{"formula": "rhombohedral ScCu₉Ga₂", "sg": "R3̄m, No. 166", "xc": "r²SCAN", "plasma frequency [eV]": 5.05, "root-mean-square Fermi velocity [×10⁵ m/s]": 5.31, "ρ0λ product [×10⁻¹⁶ Ω m²]": 11.3, "smallest intraband plasma frequency [eV]": 4.80, "max. plasma freq. [eV]": 5.51, "ρ0λ along the best axis [×10⁻¹⁶ Ω m²]": 9.44}
{"formula": "V3SiN", "sg": "Cmcm", "xc": "r²SCAN", "plasma frequency [eV]": 3.16, "root-mean-square Fermi velocity [×10⁵ m/s]": 2.88, "ρ0λ product [×10⁻¹⁶ Ω m²]": 15.3, "smallest intraband plasma frequency [eV]": 2.93, "max. plasma freq. [eV]": 3.54, "ρ0λ along the best axis [×10⁻¹⁶ Ω m²]": 12.6}
{"formula": "Hf2AuSi2", "sg": "P4/mbm", "xc": "r²SCAN", "plasma frequency [eV]": 3.08, "root-mean-square Fermi velocity [×10⁵ m/s]": 3.94, "ρ0λ product [×10⁻¹⁶ Ω m²]": 22.7, "smallest intraband plasma frequency [eV]": 2.67, "max. plasma freq. [eV]": 3.77, "ρ0λ along the best axis [×10⁻¹⁶ Ω m²]": 16.0}
{"formula": "tetragonal Sr₂Cu₄GeAs₃", "sg": "P4̄m2, No. 115", "xc": "r²SCAN", "plasma frequency [eV]": 2.91, "root-mean-square Fermi velocity [×10⁵ m/s]": 4.20, "ρ0λ product [×10⁻¹⁶ Ω m²]": 26.6, "smallest intraband plasma frequency [eV]": 2.20, "max. plasma freq. [eV]": 3.21, "ρ0λ along the best axis [×10⁻¹⁶ Ω m²]": 22.3}
{"formula": "La3Sb", "sg": "Pm-3m", "xc": "r2SCAN+rVV10", "plasma frequency [eV]": 4.86, "root-mean-square Fermi velocity [×10⁵ m/s]": 5.10, "ρ0λ product [×10⁻¹⁶ Ω m²]": 11.2}
{"formula": "orthorhombic Ru₅PtAl₆", "sg": "Immm, No. 71", "xc": "r²SCAN", "plasma frequency [eV]": 5.28, "root-mean-square Fermi velocity [×10⁵ m/s]": 4.65, "ρ0λ product [×10⁻¹⁶ Ω m²]": 9.71, "smallest intraband plasma frequency [eV]": 4.66, "max. plasma freq. [eV]": 5.62, "ρ0λ along the best axis [×10⁻¹⁶ Ω m²]": 8.71}
{"formula": "orthorhombic Mn₃NiAl₄", "sg": "Pmmm, No. 47", "xc": "r²SCAN", "plasma frequency [eV]": 2.73, "root-mean-square Fermi velocity [×10⁵ m/s]": 2.88, "ρ0λ product [×10⁻¹⁶ Ω m²]": 20.6, "smallest intraband plasma frequency [eV]": 2.12, "max. plasma freq. [eV]": 3.25, "ρ0λ along the best axis [×10⁻¹⁶ Ω m²]": 13.5}
{"formula": "Cr2Ni9Ge", "sg": "P4/mmm", "xc": "r²SCAN", "plasma frequency [eV]": 2.98, "root-mean-square Fermi velocity [×10⁵ m/s]": 1.91, "ρ0λ product [×10⁻¹⁶ Ω m²]": 12.3, "smallest intraband plasma frequency [eV]": 2.46, "max. plasma freq. [eV]": 3.21, "ρ0λ along the best axis [×10⁻¹⁶ Ω m²]": 10.7}
{"formula": "orthorhombic Ba₄PdBi₈", "sg": "Pmm2, No. 25", "xc": "r2SCAN+rVV10", "plasma frequency [eV]": 3.19, "root-mean-square Fermi velocity [×10⁵ m/s]": 6.37, "ρ0λ product [×10⁻¹⁶ Ω m²]": 36.1, "smallest intraband plasma frequency [eV]": 1.22, "max. plasma freq. [eV]": 4.01, "ρ0λ along the best axis [×10⁻¹⁶ Ω m²]": 25.5}
{"formula": "monoclinic Ba₃Pd₄Sn₂", "sg": "C2/m, No. 12", "xc": "r²SCAN", "plasma frequency [eV]": 2.62, "root-mean-square Fermi velocity [×10⁵ m/s]": 3.68, "ρ0λ product [×10⁻¹⁶ Ω m²]": 28.5, "smallest intraband plasma frequency [eV]": 1.74, "max. plasma freq. [eV]": 3.24, "ρ0λ along the best axis [×10⁻¹⁶ Ω m²]": 19.1}
{"formula": "orthorhombic HfZn₄", "sg": "Imma, No. 74", "xc": "r²SCAN", "plasma frequency [eV]": 4.27, "root-mean-square Fermi velocity [×10⁵ m/s]": 5.21, "ρ0λ product [×10⁻¹⁶ Ω m²]": 15.9, "smallest intraband plasma frequency [eV]": 4.13, "max. plasma freq. [eV]": 4.53, "ρ0λ along the best axis [×10⁻¹⁶ Ω m²]": 15.3}
{"formula": "tetragonal SrLaY₂Fe", "sg": "P4/mmm, No. 123", "xc": "r²SCAN", "plasma frequency [eV]": 1.81, "root-mean-square Fermi velocity [×10⁵ m/s]": 2.40, "ρ0λ product [×10⁻¹⁶ Ω m²]": 38.8, "smallest intraband plasma frequency [eV]": 1.29, "max. plasma freq. [eV]": 2.02, "ρ0λ along the best axis [×10⁻¹⁶ Ω m²]": 31.8}
{"formula": "orthorhombic YMg₇Ni₅", "sg": "Imm2, No. 44", "xc": "r²SCAN", "plasma frequency [eV]": 3.60, "root-mean-square Fermi velocity [×10⁵ m/s]": 4.06, "ρ0λ product [×10⁻¹⁶ Ω m²]": 16.6, "smallest intraband plasma frequency [eV]": 2.85, "max. plasma freq. [eV]": 4.25, "ρ0λ along the best axis [×10⁻¹⁶ Ω m²]": 12.9}
{"formula": "tetragonal Sc₅Ir₄Zn", "sg": "P4/mmm, No. 123", "xc": "r²SCAN", "plasma frequency [eV]": 3.59, "root-mean-square Fermi velocity [×10⁵ m/s]": 6.21, "ρ0λ product [×10⁻¹⁶ Ω m²]": 25.8, "smallest intraband plasma frequency [eV]": 3.54, "max. plasma freq. [eV]": 3.69, "ρ0λ along the best axis [×10⁻¹⁶ Ω m²]": 25.6}
{"formula": "hexagonal YMn₂Al₉", "sg": "P6/mmm, No. 191", "xc": "r²SCAN", "plasma frequency [eV]": 2.96, "root-mean-square Fermi velocity [×10⁵ m/s]": 4.03, "ρ0λ product [×10⁻¹⁶ Ω m²]": 26.0, "smallest intraband plasma frequency [eV]": 1.79, "max. plasma freq. [eV]": 4.47, "ρ0λ along the best axis [×10⁻¹⁶ Ω m²]": 13.0}
{"formula": "hexagonal Pt", "sg": "P6₃/mmc, No. 194", "xc": "r²SCAN", "plasma frequency [eV]": 7.01, "root-mean-square Fermi velocity [×10⁵ m/s]": 4.04, "ρ0λ product [×10⁻¹⁶ Ω m²]": 4.67, "smallest intraband plasma frequency [eV]": 4.84, "max. plasma freq. [eV]": 7.87, "ρ0λ along the best axis [×10⁻¹⁶ Ω m²]": 3.76, "experimental value": "Pt (Fm-3m): plasma energy = 5.1 eV"}